DFT results

Task: estimate the MACE-MPA-0 (machine-learned potential) result for the (1 0 0) facet of Hf₄TiC₅ in I4/m (3.6 Å slab).
Answer: surface energy σ 2.6 J/m2

Task: estimate the DFT-HSE06 result for N replacing P (NP) in chalcopyrite cadmium germanium diphosphide in I4̄2d (1-in-16 replacement).
Answer: computed max. energy gap near EF 1.346 eV and computed occupied-unoccupied gap 1.346 eV
As measured, undoped CdGeP2 (I-42d) has a band gap of 1.8 eV.

Q: What does HSE12s give for Mg substituting for Al in Ta2AlC MAX phase in P63/mmc (1 in 8)?
A: The density of states within about 0.4 eV of the Fermi energy is 0.262 states/eV per atom.

Q: What does r2SCAN+rVV10 give for W₂Cr₄GeSi in P4/mmm?
A: The V/N is 13 Å³ per atom.

Q: What does r2SCAN-L give for a neutral Ru antisite on the vanadium site (Ru_{V}) (next to 2 Ru and 6 V) in V₇Ru in Im3̄m (simulation box of 32 atoms)?
A: The density of states within about 0.4 eV of the Fermi energy is 1.231 states/eV per atom.

Q: What does DFT-PBEsol give for Y₃PdAl₃Si₂ in P6̄2m?
A: The bulk modulus B0 is 102 GPa.

Q: What does HISS give for the (112̄0) facet of Sc₂AsSe in R3̄m (7.6 Å slab) (remark: doubtful: it includes the strain energy of another functional's geometry)?
A: The surface energy σ is 1.3 J/m2.

Q: What does GW (G0W0@r2SCAN) give for Y₂VO₅ in C2/c (remark: doubtful)?
A: The computed max. energy gap near EF is 3.092 eV.

Task: estimate the r2SCAN+SOC result for Cl replacing B (ClB) (6-fold site) in Ru₂B₃ in P6₃/mmc (1-in-24 replacement).
Answer: density of states within about 0.4 eV of the Fermi energy 0.338 states/eV per atom

Task: estimate the DFT-r2SCAN result for the (1 1 0) facet of TaMn₂Si in Fm3̄m (4.1 Å slab).
Answer: magnetization M 1.0 μ_B/atom

Q: What does DFT (LDA) give for Cd substituting for Mg in MgIn2 in I4/mmm (1 in 9)?
A: The density of states within about 0.4 eV of the Fermi energy is 0.424 states/eV per atom.

Q: What does DFT-r2SCAN give for the (101̄0) facet of CaY₂Cu₆ in P6/mmm (6.3 Å slab) (remark: doubtful)?
A: The density of states within about 0.2 eV of the Fermi energy is 0.735 states/eV per atom.

Q: What does DFT-PBEsol give for CsMnInCl₆ in P312?
A: The elastic stiffness constant C44 is 6.35 GPa, the largest single-site spin moment (m_max) is 4.435 Bohr magnetons, the VRH Poisson's ratio is 0.326, the polycrystalline longitudinal sound velocity is 2.978 km/s, the polycrystalline transverse sound velocity is 1.513 km/s and the ΘD (elastic) is 159.4 K.

Task: estimate the DFT-r2SCAN result for Ag₂In in P6̄2m.
Answer: a 8.086 Å and unit-cell edge length c 3.027 Å

Task: estimate the DFT-HSE06 result for Al₄PAs₃ in P3m1.
Answer: computed bandgap 2.3 eV

Task: estimate the DFT (LDA) result for Pb replacing Bi (PbBi) in PdSn₆Bi₂ in P31m (1-in-6 replacement) (remark: doubtful: it includes the strain energy of another functional's geometry).
Answer: ΔE_sub -0.1 eV

Q: What does DFT-PBEsol give for a neutral P antisite on the Se site (PSe) (site 3 of 3) in La₈P₃Se₅ in R3̄m (simulation box of 32 atoms)?
A: The density of states within about 0.4 eV of the Fermi energy is 0.413 states/eV per atom.

Q: What does DFT-r2SCAN give for the (1 0 0) facet of RuPt₄Pd₃ in I4/mmm (7.7 Å slab)?
A: The computed bandgap is 0.0 eV.

Task: estimate the DFT-PBEsol result for the (1 0 0) facet of In₃Al₂P₃As₂ in Imm2 (8.2 Å slab).
Answer: EA 4.1 eV

Task: estimate the DFT-PBEsol result for wolframite-type ferrous molybdate.
Answer: density of states within about 0.4 eV of the Fermi energy 0.502 states/eV per atom, spin polarization ratio near the Fermi energy -96.38 %, Hill-averaged shear modulus GH 59.74 GPa, Young's modulus E in the Hill approximation 160.9 GPa, largest single-site spin moment (m_max) 3.442 Bohr magnetons and VRH Poisson's ratio 0.346

Task: estimate the Stillinger-Weber (force field) result for the (112̄0) facet of HgZn₄SeTe₄ in R3m (8.6 Å slab).
Answer: surface energy σ 0.6 J/m2

Task: estimate the DFT-PBEsol result for the (11-20) surface of LiAuC2 in P-6m2 (16.9 Å film).
Answer: valence band maximum below the vacuum level 6.0 eV

Task: estimate the PET-OMat-S (machine-learned potential) result for Ta₆Ir₅Ru₃Al₂ in I4mm.
Answer: Hill-averaged shear modulus GH 89.79 GPa, Young's modulus E in the Hill approximation 239.9 GPa, maximum zone-centre vibrational frequency of the computational cell 346.9 1/cm, VRH Poisson's ratio 0.336, polycrystalline longitudinal sound velocity 4.754 km/s and polycrystalline transverse sound velocity 2.363 km/s

Task: estimate the PET-OMAD-S+D3(BJ) (machine-learned potential) result for Hg₂SiS₄ in I4̄2m.
Answer: ΔEf -0.5 eV atom⁻¹